- InSc2AlO6 (R3), +1.5% biaxial strain in the (0001) plane, other dimensions held: PET-OMAD-S (machine-learned potential) strain energy E_s 7.085 meV/atom, average in-plane stress (tensile positive) 6.677 GPa
- NbW₆MoPt₄ (Pm), +2% biaxial (010) strain at constant perpendicular cell length: SevenNet-l3i5 (machine-learned potential) strain energy E_s 22.66 meV/atom, average in-plane stress (tensile positive) 10.63 GPa
- TiMoN₂ (P3̄m1), +3% uniaxial strain parallel to [11̄00]: MACE-MPA-0 (machine-learned potential) strain energy E_s 11.43 meV/atom, applied uniaxial stress (σ > 0 for tension) 11.95 GPa
- Ge₅Si₃ (P3m1), +3% biaxial (0001) strain at constant perpendicular cell length: PBE (remark: doubtful) strain energy E_s 21.28 meV/atom
- Co₃Ni₄Cu (P3m1), -3% biaxial (101̄0) strain at constant perpendicular cell length: MACE-MPA-0 (machine-learned potential) strain energy E_s 30.57 meV/atom, average in-plane stress (tensile positive) -16.16 GPa
- AlPO₄ (P2₁), -1.5% (010) biaxial strain: LDA strain energy E_s 1.140 meV/atom, average in-plane stress (tensile positive) -0.987 GPa
- HfSnTe₃S (Pm), applied [010]–[100] shear of +4.5%: r2SCAN+D3(BJ) strain energy E_s 1.134 meV/atom, τ 0.262 GPa
- GeSi₅ (I4̄m2), -0.75% (001) biaxial strain: SevenNet-0 (machine-learned potential) strain energy E_s 1.047 meV/atom, average in-plane stress (tensile positive) -1.081 GPa
- tistarite (Ti₂O₃), +2% biaxial (101̄0) strain at constant perpendicular cell length: MACE-MPA-0 (machine-learned potential) strain energy E_s 10.76 meV/atom, average in-plane stress (tensile positive) 7.756 GPa
- Ge₃SiO₈ (C2/m), +0.75% uniaxial strain parallel to [100]: rigid-ion Morse (force field) strain energy E_s 0.547 meV/atom, applied uniaxial stress (σ > 0 for tension) 2.534 GPa
- MnCoP (P6̄2m), -1.2% (0001) biaxial strain: PET-OMat-S (machine-learned potential) strain energy E_s 1.820 meV/atom, average in-plane stress (tensile positive) -2.457 GPa
- BaSrTi₂O₆ (Fm3̄m), -0.75% (001) biaxial strain: r2SCAN strain energy E_s 1.831 meV/atom, average in-plane stress (tensile positive) -2.869 GPa
- HfZrO₄ (P4̄m2), +1.5% (001) biaxial strain: PET-OMat-S (machine-learned potential) strain energy E_s 8.610 meV/atom, average in-plane stress (tensile positive) 7.860 GPa
- Fe₃Co₂Ni₇ (P4̄m2), -1.2% (001) biaxial strain: SevenNet-0 (machine-learned potential) strain energy E_s 1.551 meV/atom, average in-plane stress (tensile positive) -1.735 GPa
- CdHgTe₂ (P3m1), -2% (0001) biaxial strain: PET-OMat-S+D3(BJ) (machine-learned potential) strain energy E_s 5.992 meV/atom, average in-plane stress (tensile positive) -1.414 GPa
- SiGe (P63mc), -4.5% biaxial strain in the (11-20) plane: SCAN strain energy E_s 55.58 meV/atom, average in-plane stress (tensile positive) -9.328 GPa
- Al₃AsSb₂ (P3m1), -1.5% (112̄0) biaxial strain: PBEsol (remark: doubtful: it includes the strain energy of another functional's geometry) strain energy E_s -2.371 meV/atom
- SrSnO₃ (R3̄), -1% uniaxial strain parallel to [0001]: MACE-MPA-0 (machine-learned potential) strain energy E_s 0.589 meV/atom, applied uniaxial stress (σ > 0 for tension) -1.219 GPa
- thenardite (Na2SO4) (Fddd), +1.5% biaxial strain in the (001) plane: MACE-MPA-0+D3(BJ) (machine-learned potential) strain energy E_s 1.692 meV/atom, average in-plane stress (tensile positive) 1.355 GPa
- Sn₃SiGe₄ (P3m1), +2% uniaxial strain parallel to [0001]: PET-MAD-S 1.6 (machine-learned potential) strain energy E_s 3.209 meV/atom, applied uniaxial stress (σ > 0 for tension) 1.861 GPa
- W2MoO9 (Cmmm), +3.6% biaxial strain in the (001) plane: PBE strain energy E_s 49.99 meV/atom, average in-plane stress (tensile positive) 13.62 GPa
- SnGe₃ (P3m1), -2.4% uniaxial strain parallel to [0001]: GFN1-xTB (tight binding) strain energy E_s 4.519 meV/atom, applied uniaxial stress (σ > 0 for tension) -2.376 GPa
- Ta3Ge4Si2 (C222), +2% uniaxial strain along [001]: PBEsol (remark: doubtful) strain energy E_s 7.521 meV/atom
- 1T-HfSe2 (P-3m1), +3% shear strain between [11-20] and [0001]: r2SCAN+rVV10 strain energy E_s 0.789 meV/atom, τ 0.338 GPa
- Ta₃Nb₂Ru₅ (P4/mmm), -3% (110) biaxial strain: PBEsol (remark: doubtful) strain energy E_s 28.50 meV/atom
- GeScBiTe₄ (I4̄m2), +2% uniaxial strain parallel to [001]: PET-MAD-S 1.6 (machine-learned potential) strain energy E_s 3.188 meV/atom, applied uniaxial stress (σ > 0 for tension) 1.516 GPa
- Sn7Ge3Si2 (P3m1), -2.4% uniaxial strain along [1-100]: PBE strain energy E_s 2.481 meV/atom, applied uniaxial stress (σ > 0 for tension) -1.333 GPa
- HfZr₃Se₈ (C2/m), applied [100]–[010] shear of +1.8%: PBEsol strain energy E_s 1.686 meV/atom, τ 1.391 GPa
- MgZnO₂ (Pmmn), +2% biaxial (010) strain at constant perpendicular cell length: rigid-ion Morse (force field) strain energy E_s 8.934 meV/atom, average in-plane stress (tensile positive) 7.222 GPa
- Na₄LiF₅ (I4/mmm), -1% (001) biaxial strain: r2SCAN strain energy E_s 0.993 meV/atom, average in-plane stress (tensile positive) -1.428 GPa
- RbMnTe₂ (I4̄m2), +1.5% (001) biaxial strain: PET-OMat-S (machine-learned potential) strain energy E_s 0.916 meV/atom, average in-plane stress (tensile positive) 0.261 GPa
- CdHgSSe (P3m1), +1.5% [112̄0] uniaxial strain, lateral dimensions fixed: PET-OMat-S (machine-learned potential) strain energy E_s 1.344 meV/atom, applied uniaxial stress (σ > 0 for tension) 1.005 GPa